DFT results

According to HSE06, cubic Mg27Te16Se7S4 (F-43m) has a calculated energy gap of 2.83 eV. According to r2SCAN+rVV10, a (0 0 1) slab of tetragonal InTe3 (P4/nmm) has an electron work function of 4.87 eV. According to r2SCAN+rVV10, monoclinic LiLu2AgO4 (P2/m) has a net spin moment of 0.00 Bohr magnetons per atom. According to HSE06, brucite Mg(OH)2 (P-3m1) has a calculated energy gap of 6.45 eV. Measurements on Lu2SiO5 (C2/c) find a density of 7.4 g/cm³ (Ce-activated scintillator). At the r2SCAN level, Lu2SiO5 (P21/c) shows a D_calc of 7.83 g/cc, a ΔE vs. competing phases of 18 meV per atom and an atomisation energy per atom of 7.04 eV per atom. At the r2SCAN level, orthorhombic LiNi3Sn2 (Pnnm) shows a net spin moment of 0.00 Bohr magnetons per atom. At the r2SCAN level, orthorhombic yttrium oxyborate (Y3BO6) (Pnma) shows a calculated energy gap of 5.24 eV. According to derived from HSE06, and from the study of self-trapping (r2SCAN, with the carrier's self-interaction removed), Na2TeO4 (Pbcn) has a calculated bandgap minus the depth of the self-trapped hole (STH) level of 1.06 eV.